Simulation summary

1. monoclinic PbTiO3 (lead titanium oxide) in P2_1/m: B1WC computed energy gap 4.14 eV
2. φ-AgIn2 in I4/mcm, uniaxial [001] strain of -0.75%: DFT-HSE06 computed energy gap 0.00 eV [expt.: unstrained AgIn2 (C16, I4/mcm): band gap = 0 eV (a metal, no gap)]
3. monoclinic C3H5N5 in P2_1/c, under 2 GPa: DD-RSH-CAM computed energy gap 6.73 eV
4. triclinic Sc2Al3SiGe in P1: DFT (LDA) computed energy gap 0.00 eV
5. triclinic C8H6O4 in P-1, under 2 GPa: r2SCAN+D3(BJ) computed energy gap 2.73 eV
6. tetragonal Ni-Rh-Co compound NiRh3Co4 in P4mm, uniaxial [110] strain of -0.75%: DFT-r2SCAN computed energy gap 0.00 eV
7. trigonal BeZn2SeTe2 in P3m1: WC computed energy gap 0.82 eV
8. InNbO4 in P2/c: DFT-HSE06 computed energy gap 4.87 eV